Calculated properties

## tetragonal MoLaN2 (space group P4/mmm)
HSEsol+SOC results
D(E) averaged from about 0.2 eV below to about 0.2 eV above EF: 0.275 states/eV per atom
⟨vF⟩: 7.914 10⁵ m/s

## rhombohedral Al2InB2As5 (space group R3m), +1.12% shear deformation between [11-20] and [0001]
PBEsol results
minimum optical phonon frequency ω_min at the Γ point (imaginary modes negative): 34.39 cm-1

## orthorhombic CuTa4 (space group Fmmm)
LDA results
D(E) averaged from about 0.2 eV below to about 0.2 eV above EF: 1.012 states/eV per atom

## rhombohedral Hf2CS (space group R-3m)
r2SCAN results
ρ: 11.06 g cm⁻³
nearest-neighbor distance averaged over all atoms: 2.386 angstrom
a: 3.406 angstrom
cell parameter along the c axis: 17.98 angstrom
shortest distance between hafnium and a neighbouring atom: 2.286 angstrom

## tetragonal AlNi2Hf2Sb (space group I-42d)
PBEsol results
cell volume per atom: 17.6 Å³/atom

## tetragonal PbGeO4 (space group P-421m), same cell size and shape as SnGeO4
HISS results
calculated band gap: 3.56 eV

## SrMg2H6 (space group P-31m), -0.75% biaxial strain in the (11-20) plane
LDA results
calculated band gap: 2.48 eV

## rhombohedral Lu6TeS12 (space group R-3)
MS1 results
remark: doubtful: it includes the strain energy of another functional's geometry
formation energy from the elements: -1.58 eV/atom

## Pt2CuAl (space group P4mm)
r2SCAN+SOC results
remark: doubtful: it includes the strain energy of another functional's geometry
formation energy from the elements: -0.48 eV/atom

## monoclinic Bi2SrO4 (space group C2/m), +1% [001] uniaxial strain
r2SCAN+D3(BJ) results
remark: without LO-TO splitting
highest optical phonon frequency at Γ: 681 cm-1

## tetragonal LiAg2AsTe4 (space group I-4)
PBEsol results
Voigt–Reuss–Hill shear modulus: 6.60 GPa
Young's modulus E in the Hill approximation: 18.66 GPa
elastic tensor component C11: 45.22 GPa
elastic tensor component C12: 34.61 GPa
elastic tensor component C13: 31.72 GPa
elastic tensor component C33: 40.42 GPa

## orthorhombic K3FrBr4 (space group Cmmm)
r2SCAN+SOC results
cell volume per atom: 40.2 Å³/atom

## tetragonal V4TaZr3Ge4 (space group I4mm)
r2SCAN results
minimum optical phonon frequency ω_min at the Γ point (imaginary modes negative): 102.1 cm-1

## HfTa3CN3 (space group Pm-3m)
LDA results
D(E) averaged from about 0.2 eV below to about 0.2 eV above EF: 0.382 states/eV per atom
Voigt–Reuss–Hill shear modulus: 180.1 GPa
Young's modulus E in the Hill approximation: 462.4 GPa
elastic tensor component C11: 755.3 GPa
elastic tensor component C12: 156.4 GPa
elastic tensor component C44: 126.5 GPa

## rhombohedral Al3GaBAs5 (space group R3m)
PET-OMat-S (machine-learned potential) results
bulk modulus: 71 GPa

## tetragonal Al3RuFe2 (space group P4/mmm)
SevenNet-l3i5 (machine-learned potential) results
Voigt–Reuss–Hill shear modulus: 92.71 GPa
Young's modulus E in the Hill approximation: 238.5 GPa
elastic tensor component C11: 273.8 GPa
elastic tensor component C12: 134.3 GPa
elastic tensor component C13: 134.9 GPa
elastic tensor component C33: 321.6 GPa

## tetragonal ordered Ta0.5Nb0.5Co3 (space group P4/mmm)
HSE12s+SOC results
D(E) averaged from about 0.2 eV below to about 0.2 eV above EF: 0.298 states/eV per atom

## tetragonal GaNi2Pt (space group I-4m2)
rMS-RPBEl results
formation energy from the elements: -0.40 eV/atom

## TaW2Ti (space group Imm2)
SOGGA results
D(E) averaged from about 0.4 eV below to about 0.4 eV above EF: 0.896 states/eV per atom

## PdCu6Ge (space group P-6m2)
PBEsol results
cell volume per atom: 12.2 Å³/atom

## LaTaO4 (space group I41/a), +2.4% biaxial strain in the (001) plane
r2SCAN results
ΔE vs. the undeformed cell: 12.19 meV per atom
avg. in-plane stress (+ = tension): 5.482 GPa

## Ti2CO (space group I41/amd)
r2SCAN results
formation energy from the elements: -1.97 eV/atom

## monoclinic PbZnSr2Te4 (space group P2/m)
HISS+SOC results
calculated band gap: 1.13 eV

## monoclinic ordered Cs0.2K0.8H (space group C2/m), (001) in-plane biaxial strain of -1.5%
HSE06 results
calculated direct band gap: 3.981 eV